Calculated properties

RPBE-D3//r²SCAN+rVV10 predicts that bare m-HfO2(001) with adsorbed CF4 (non-dissociative adsorption, θ = 0.95 nm⁻²) (remark: not checked against measurements; the surface is metastable, as it has a lower form) has an adsorption energy (negative if bound) of -0.05 eV. r2SCAN meta-GGA predicts that cadmium telluride (CdTe) (F-43m) (compressed along the [100] axis, cell otherwise free to relax) has a lowest phonon frequency (over a small supercell's wavevectors without the translations, negative if imaginary, at 20% compressive strain) of 0.63 THz, a lowest phonon frequency (over a small supercell's wavevectors without the translations, negative if imaginary, at 26% compressive strain) of 0.34 THz and a lowest phonon frequency (over a small supercell's wavevectors without the translations, negative if imaginary, at 28% compressive strain) of 0.13 THz. HSE06 hybrid DFT gives an iron-on-tungsten substitution (Fe_{W}) in 2H-tungsten disulfide (P6_3/mmc) (remark: less sure for a partly filled d or f shell; a charge may not be stable; this method missed its lab check) a transition level below conduction band (-2/-4) of 0.12 eV. r²SCAN-D4/SMD//B3LYP-D4 predicts that the breaking of the silicon–silicon bond in SiH2(OH)-SiH3 (a molecular model of silicon) by the F⁻ anion with the NH4⁺ cation in water (associative alternative to the most favorable pathway found, 1 M etchant as a preformed complex, 3 added explicit waters) (remark: this method missed its lab check) has a Gibbs energy barrier at 25 °C (largest rise from the reactants or any minimum reached first) of 65.1 kJ/mol. r2SCAN meta-GGA gives a Zn atom (bonded to 4 O; 2.43 Å from the defect) at interstitial H (charge -1; as a hydroxyl; nearest metals Zn at 2.4 Å, Zn at 2.7 Å, Zn at 2.7 Å, In at 2.8 Å and In at 2.9 Å) in amorphous In-Zn oxide (In:Zn = 1:3) (remark: such values missed their lab check; a learned potential made the glass; it may ionize in a larger cell; metals trap two of the electrons, and in HSE06 such forms are almost never as stable as charge +1; includes a lasting rearrangement of the glass; the sign means little, as η is near 1) a quadrupole coupling C_Q of ⁶⁷Zn of -19.8 MHz and a field-gradient asymmetry η of 0.96. r2SCAN meta-GGA gives F diffusion along the Σ11 [1-10] symmetric tilt boundary with a (113) boundary plane in fcc Rh (remark: this method missed its lab check) a migration barrier of the pair of substitutional F and a vacancy on Rh sites (along [1-10]) of 1.41 eV, a migration barrier of the pair of substitutional F and a vacancy on Rh sites (along [33-2]) of 1.95 eV, a migration barrier of the interstitial F (along [1-10]) of 0.31 eV and a migration barrier of the interstitial F (along [33-2]) of 0.93 eV. r2SCAN meta-GGA gives the recoil ejection of O from the surface of fluorinated α-Al2O3(1-102) slab, 8.2 F nm⁻² terminal and 8.2 F nm⁻² bridging (O sitting 2.41 Å below the top atom, 4-fold coordinated to substrate Al, kicked straight out along the normal, lateral cell area 1.22 nm², 0 K) (remark: not checked against measurements) a frozen-atom removal energy (to take neutral O far away with every atom frozen) of 10.47 eV. harmonic transition-state theory on optB88-vdW//rev-vdW-DF2 gives the reaction Hf(HN(CH3)2)(N(CH3)2)CpN* → Hf(N(CH3)2)CpN* + HN(CH3)2* on Hf/N-terminated HfN(100) (remark: the same calculation in rev-vdW-DF2 missed its lab check on barriers; the barrier may be far too high, as the path may not begin at the reactant's lowest pose; no saddle, as the path falls straight to the products) a log10 of the forward rate constant in s⁻¹ (200 °C) of 3.4, a log10 of the forward rate constant in s⁻¹ (300 °C) of 5.2, a log10 of the forward rate constant in s⁻¹ (400 °C) of 6.4 and a log10 of the backward rate constant in s⁻¹ (300 °C, per site at unit coverages) of 1.8. one-shot HSE06 on r²SCAN+rVV10 orbitals and geometries predicts that a slab model of the monoclinic Hf0.5Zr0.5O2 (101) surface (P21/c, free-standing, 8 cation layers) (hafnium and zirconium occupying alternate planes, 2 H2O added to each face of the 41 Å² cell) (remark: not checked against measurements) has an energy relative to the bulk monoclinic (P21/c) phase and free H2O at 0 K of 100.0 meV per cation. r²SCAN+rVV10 predicts that a free-standing (110)-cut membrane of rutile-structured GeO2 (P42/mnm) comprising 6 cationic layers (2×1 cell, bare, 1 Si_Ge per 36 Å² cell, dopants in the second cation layer) (remark: not checked against measurements) has a mean effective coordination number of Si of 5.9, a mean bond length of Si of 1.806 Å, a mean Bader charge of Si of 3.26 e and a mean change in the bond vectors far from the dopants of 0.00 Å. r²SCAN on HSE06 geometries predicts that a vacancy–yttrium defect pair (v_{N}–Y_{Al}) in aluminum nitride (AlN) (charge +2, spin 1/2, about Cs symmetry, nucleus: N with 4 Al at 1.82 to 1.91 Å, 1.82 Å from the atom with the most spin, mean of 2 alike) (remark: the sign means little, as η is near 1) has a quadrupole coupling eQVzz/h of ¹⁴N of -0.20 MHz. HISS + one-dimensional multiphonon theory with HSE06 coupling predicts that a titanium–phosphorus defect pair (Ti_{Si}–P_{C}) in 4H-silicon carbide (P6_3mc) (on the quasi-cubic site of C and the quasi-cubic site of Si, net spin 0 μB at charge +1 and 1 μB at charge 0) (remark: from an extrapolated curve; depends on where the coupling is taken; such values missed their lab check badly, and real capture can be far faster) has a direct multiphonon capture cross-section at 300 K (electron capture at charge +1) of 4.6e-16 cm². r²SCAN+rVV10 gives a single Os adatom on bare Ti-terminated TiN(111) (remark: this method missed its lab check on metal adatoms; the program warned about an electronic state; the slab's magnetism may be an artefact) an adsorption energy from the free atom (negative if bound) of -7.629 eV. HSE06 on r²SCAN geometries gives an In atom (with a share of the trapped electrons; neighbours O at 2.10, 2.13, 2.15 and 2.18 Å; nearest metal In at 2.93 Å; 1.54 Å from the defect) at an O vacancy with one H 3.7 Å away (charge -1; as H on metal; the missing O was bonded to 1 In and 2 Ga; the metals nearest to the vacant site are In at 1.5 Å, In at 2.0 Å, In at 2.4 Å, In at 3.3 Å and Ga at 3.3 Å) in amorphous In-Ga oxide (In:Ga = 1:1) (remark: such values missed their lab check, which had only other elements; a learned potential made the glass; it may ionize in a larger cell; metals trap two of the electrons, and in HSE06 such forms are almost never as stable as charge +1) a quadrupole coupling C_Q of ¹¹⁵In of 233 MHz and a field-gradient asymmetry η of 0.79. GGA-PBEsol gives the band of the rock of AsH2 bonded to Si (one mode per cell) at the reacting site after the step AsH3(g) → AsH2* + H* (at the two atoms of one dimer (bare Si and bare Si)) on clean Si0.75Ge0.25(001)-2×1 (2.4 nm² cell) (remark: not checked against measurements; the product may have lower forms; rough, from few k-points) an infrared intensity (per cell, summed over both in-plane directions) of 77 km/mol. HSE06 on r²SCAN geometries gives an In atom (neighbours O at 2.10, 2.17, 2.18 and 2.20 Å; H at 1.83 Å; nearest metal In at 3.25 Å; 1.83 Å from the defect) at an O vacancy holding one H (charge 0; as H on metal; the missing O was bonded to 3 In; nearest metals In at 2.0 Å, In at 2.3 Å, Zn at 2.8 Å, In at 2.8 Å and Zn at 3.2 Å) in amorphous In-Zn oxide (In:Zn = 1:1) (remark: not checked against measurements; a learned potential made the glass; it may ionize in a larger cell; this method's Ga and In couplings were 30 to 70% too small in two measured radicals; the isotropic part lacks core polarization; this form is never the stable one in HSE06) an isotropic ¹¹⁵In hyperfine coupling of -49.8 MHz, a principal ¹¹⁵In hyperfine value (smallest in size) of -41.4 MHz, a principal ¹¹⁵In hyperfine value (middle in size) of -53.3 MHz and a principal ¹¹⁵In hyperfine value (largest in size) of -54.6 MHz. TASK on r²SCAN geometries gives Zn2SnO4 (P4122) with Mo replacing 12.5% of the Sn atoms, i.e. 1.5×10²¹ Mo atoms per cm³ (periodic charge-neutral doping, pristine r2SCAN lattice constants, SOC not included) (remark: not checked against measurements; other states lie between the host-like edges) a theoretical gap between the doped cell's filled and empty bands (at the sampled k-points) of 0.740 eV. ωB97M-V/SMD//B3LYP-D4 predicts that the Si(GeH3)3-H cluster modelling SiGe, with its Si-H bond oxidized by CH3C(O)OOH + HF in aqueous solution (3 extra explicit H2O, preassociated etchant at 1 mol/L, concerted oxidation) (remark: this method missed its lab check) has a Gibbs energy of the reactant complex relative to the separated reactants (25 °C) of 17.2 kJ/mol, a Gibbs energy of the transition state relative to the separated reactants (Si-O forms, H-O forms, Si-H breaks, O-O breaks and 4 H transfers, 25 °C) of 139.5 kJ/mol and a Gibbs energy of the product complex relative to the separated reactants (25 °C) of -382.7 kJ/mol. r²SCAN+rVV10 gives the reaction H* + H* → H2(g) (recombinative desorption) at two bonded surface atoms (Ga-H and P-H) on otherwise pristine GaP(110) surface (in-plane supercell area of 1.25 nm²) (remark: this method missed its lab check on barriers; a higher saddle may lie on the way; a state may be no true minimum) a reverse barrier (from the adsorbed products) of 1.29 eV. r²SCAN-D4/SMD//B3LYP-D4 predicts that the aqueous-phase Si-O bond-breaking reaction between the HF2⁻ anion and Si(OH)3-OH (6 additional explicit water molecules, 1 M etchant, associative pathway, not the lowest path found) (remark: this method missed its lab check) has a Gibbs energy barrier at 25 °C (largest rise from the reactants or any minimum reached first) of 56.8 kJ/mol. LAK on r²SCAN geometries predicts that an In atom (bonded to 5 O; 3.94 Å from the defect) at an O vacancy (charge +2; the missing O was bonded to 2 In, 1 Ga and 1 Zn; nearest metals In at 2.3 Å, Zn at 2.3 Å, In at 2.9 Å, Ga at 2.9 Å and Ga at 3.4 Å) in amorphous mixed oxide of indium, gallium and zinc in the atomic proportions 2:3:1 (remark: such values missed their lab check, which had only other elements; a learned potential made the glass) has a quadrupole coupling C_Q of ¹¹⁵In of -217 MHz. HSE06 hybrid DFT gives a silicon-on-barium substitution (Si_{Ba}) in tetragonal barium titanate (P4mm) (remark: the perfect host is probably unstable at 0 K; the host's gap is unsure) a transition level below conduction band (+2/+1) of 0.30 eV and a transition level below conduction band (+1/0) of 0.03 eV. harmonic transition-state theory on optB88-vdW//rev-vdW-DF2 predicts that NH3* → NH2* + H* on acac-precovered Mo(321) (1.8 acac/nm²) (1.67 nm² cell, acac: acetylacetonate) (remark: the same calculation in rev-vdW-DF2 missed its lab check on clean surfaces' barriers; the layer has a lower arrangement that the search missed) has a log10 of the forward rate constant in s⁻¹ (200 °C) of 6.2, a log10 of the forward rate constant in s⁻¹ (300 °C) of 7.2, a log10 of the forward rate constant in s⁻¹ (400 °C) of 7.9 and a log10 of the backward rate constant in s⁻¹ (300 °C, per site at unit coverages) of -3.9. ωB97X-D3(BJ) (ωB97X-V for some structures) gives the gas-phase abstraction Ni(dmap)2 + CH3 → Ni(CH3N(CH2)CH2CH(CH3)O)(dmap) + CH4 (dmap: 1-dimethylamino-2-propoxide) (remark: spin-contaminated) a reaction entropy at 298 K and 1 bar of 18.4 J/(mol K) and a zero-point contribution to the reaction enthalpy of -0.1 kJ/mol. HSE06 ΔSCF on r²SCAN geometries gives the nearest metal to an H on metal at an O vacancy holding one H (charge +1) in amorphous GaZnO_x (Ga/Zn = 1/1) (remark: not checked against measurements; a learned potential made the glass) a scatter (1σ) of the core-level Ga 2p binding-energy shift (over 14 sites where that is Ga) of 0.26 eV. r2SCAN meta-GGA gives TaAl3 (I4/mmm) (D022 structure, in uniaxial strain normal to (001), lateral lattice held) a lowest phonon frequency (over a small supercell's wavevectors without the translations, negative if imaginary, at 12% tensile strain) of 1.88 THz and a lowest phonon frequency (over a small supercell's wavevectors without the translations, negative if imaginary, at 15% tensile strain) of 0.70 THz. HSE06 hybrid DFT gives interstitial H near the interface of ZrO2/SiO2 on Si(001) (0.7 Å into the amorphous SiO2 from interface 2, the first interface of SiO2 with ZrO2, bonded to 1 O at charge +1, bonded to 2 Zr at charge -1) (remark: one site in one model; its depth differs with its charge; this method missed its lab check; includes rebonding) a mass-weighted displacement ΔQ between the charge states (+1/-1) of 11.7 amu^½ Å. HSE06 hybrid DFT predicts that monoclinic (P21/c) HfO2 with Sr on 3.12% of the cation sites and Nb on 6.25% of the cation sites (stress-free, one quasi-random Hf29Nb2SrO64 cell) (remark: not checked against measurements) has a shortest edge of the pseudocubic cell of 5.134 Å, a middle edge of the pseudocubic cell of 5.182 Å and a longest edge of the pseudocubic cell of 5.308 Å. PBEsol ΔSCF on r²SCAN+rVV10 geometries predicts that a C atom (in C2H6Ga; bonded to 3 H and Ga; one of 2 alike) of reacted GaMe3 (split into C2H6Ga (on As) and CH3 (on Ga)) on bare (110) face of In0.5Ga0.5As (surface concentration Γ = 0.69 nm⁻²) (remark: its lab check passed, but had no case like this; the alloy is an ordered stand-in; other products may be lower) has a core-level C 1s binding energy (from the vacuum level of the adsorbate-free surface, calibrated to one measured line) of 288.70 eV. HSE06 ΔSCF on r²SCAN+rVV10 geometries predicts that an O atom (in CH3O2; bonded to H and C) of reacted HCOOH (turned into CH3O2 (with H from the slab, on Si)) on H-terminated Si(110) (one H per top-layer Si atom) (surface concentration Γ = 0.80 nm⁻²) (remark: not checked against measurements; other products may be lower) has a core-level O 1s binding-energy shift (relative to O bonded to H and C in gaseous HCOOH) of -2.98 eV. r²SCAN+rVV10 predicts that a shorted FeCAP made of (001)-oriented Pca21 Hf0.5Zr0.5O2 and W(110) electrodes (8 cation planes thick, ordered alloy, bcc W strained to fit the film, single domain, polarization counted from cubic fluorite, with Sn in place of all the outermost cations at its top interface, polarized toward the top interface, at the interface that the polarization points toward) (remark: not checked against measurements; an interface reacted; the film reconstructed here) has a distance from the film's outermost cations to the electrode's first plane of 2.76 Å, a buckling of the electrode's first plane of 0.29 Å, a Bader charge of the nearer half of the electrode of 6.30 e/nm², a mean Bader charge of the film's outermost O of -1.16 e and a greatest height of the film's O beyond its outermost cations of 1.54 Å. r2SCAN meta-GGA gives an oxygen–antimony defect pair (O_{i}–Sb_{Si}) in zincblende SiGe (an ordered alloy, charge -1, Cs symmetry, local vibrational mode: the highest of 8, an asymmetric Si-O-Si stretch) a harmonic wavenumber of 638 cm-1, a harmonic wavenumber (64-site cell, one k-point) of 643 cm-1 and a harmonic wavenumber (¹⁸O in place of ¹⁶O at the defect's O) of 608 cm-1.